Compound  Theory  Bulk modulus B [GPa]
pyrite-type platinum dibismuthide  r²SCAN  92